Q: What does DFT-LDA give for zinc-blende ZnS (+2.25% shear deformation between [001] and [110])?
A: The strain energy is 1.524 meV/atom and the tangential stress is 1.160 GPa.

Task: estimate the optB88-vdW result for K2NiF4-type Ba2SnO4 (uniaxial strain ∥ [001]: +0.8%).
Answer: strain energy 0.504 meV/atom and uniaxial tensile stress (negative in compression) 1.157 GPa